{"formula": "a-In–Ga–Zn–O with cation ratio In:Ga:Zn = 5:1:3", "case": "O atom (neighbours Ga at 1.89 Å (which has 4 O), Zn at 2.02 Å (4 O), In at 2.24 Å (6 O), In at 2.42 Å (5 O); 2.7 Å from the defect) at an O vacancy (charge 0; the missing O was bonded to 4 In; nearest metals In at 1.7 Å, In at 1.9 Å, In at 2.1 Å, In at 2.6 Å and Zn at 3.2 Å), broadened by 1 eV, energy scale aligned to the experimental peak of ZnO", "xc": "r²SCAN with half a core hole", "remark": "such values missed their lab check; a learned potential made the glass; it may ionize in a larger cell", "onset energy of the oxygen K-edge NEXAFS spectrum at the 0.25 Mb level [eV]": 531.73, "absorption-weighted mean photon energy ⟨E⟩ at the O K edge from 528 to 548 eV [eV]": 538.53, "photon energy of the 1st of 2 absorption maxima at the oxygen K edge [eV]": 534.4, "O K-edge NEXAFS peak energy (2nd peak out of 2) [eV]": 536.6}
{"formula": "a free-standing (010) film of 6 cation layers cut from monoclinic (P21/c) HfO2", "case": "at -1.5% biaxial strain, bare", "xc": "r²SCAN+rVV10", "remark": "not checked against measurements", "interlayer separation Δz between cation planes 1 and 2 (plane 1 at the surface, two-face average) [angstrom]": 2.413, "interlayer separation Δz between cation planes 2 and 3 (plane 1 at the surface, two-face average) [angstrom]": 2.672, "interlayer separation Δz between cation planes 3 and 4 (plane 1 at the surface, two-face average) [angstrom]": 2.602}
{"formula": "C substituting for one Si atom at a depth of 3.2 Å in Si-terminated Mo3Si(110)", "case": "structural relaxation displaces carbon from the site", "xc": "rev-vdW-DF2", "remark": "this method missed its lab check on pure metals", "E_sub (C from CH4(g) − 2 H2(g), Si to Si(s)) [eV]": 4.74}
{"formula": "stack of orthorhombic Hf0.5Zr0.5O2 between TiN(111) electrodes with 5.6 more O per nm²", "case": "interface-1", "xc": "HSE06 hybrid DFT", "remark": "one small model of the interface; run without spin; this method failed its lab check", "barrier for electron emission from the metal Fermi level to the oxide conduction band edge [eV]": 0.32}
{"formula": "Cu2O", "sg": "Pn-3m", "case": "Cl on O's site next to a vacancy of O, charge +1, atom: Cl with 4 Cu at 2.14 to 2.28 Å, part of the defect", "xc": "PBEsol ΔSCF on r²SCAN geometries", "remark": "such values missed their lab check, which had only other elements", "Cl 2p XPS chemical shift vs. Cl on the O site (q = +1) [eV]": -0.35}
{"formula": "aqueous-phase hydrolysis of the Ge-Sn linkage by water in the GeF3-SnH3 cluster representing GeSn", "case": "3 additional explicit water molecules, pure water, associative mechanism", "xc": "PBE0-D3(BJ)/SMD//B3LYP-D4", "remark": "this method missed its lab check", "Δ‡G at 25 °C (greatest increase from the reactants or any preceding local minimum) [kJ/mol]": 162.8, "log₁₀(k_TST/s⁻¹) per bond (pure H₂O, 25 °C)": -15.7}
{"formula": "surface reaction CH3NCHO(ads) + O(ads) → CH3NCO(ads) + OH(ads) on Cu(111)", "xc": "harmonic transition-state theory on r²SCAN+rVV10//rev-vdW-DF2", "remark": "the same calculation in rev-vdW-DF2 missed its lab check on barriers", "lg(kf/s⁻¹) at 200 °C, site-normalised, unit coverages": -2.0, "lg(kf/s⁻¹) at 300 °C, site-normalised, unit coverages": 0.7, "lg(kf/s⁻¹) at 400 °C, site-normalised, unit coverages": 2.6, "log10 of the site-normalized backward rate constant in s⁻¹ at unit coverages, 300 °C": 2.3}
{"formula": "bare NiSi(010), in the setting Pnma, whose b is the shortest axis", "case": "C atom (bonded to H and 2 C, and to Si of the surface) of intact adsorbed thiophene, coverage 0.89 per nm²", "xc": "RPBE ΔSCF on r²SCAN+rVV10 geometries", "remark": "not checked against measurements; the thin slab distorts; the surface is metastable, as it has a lower form", "core-level C 1s binding-energy shift (relative to C bonded to H and 2 C in gaseous thiophene, after adding the adsorbate-free surface's work function) [eV]": -1.35}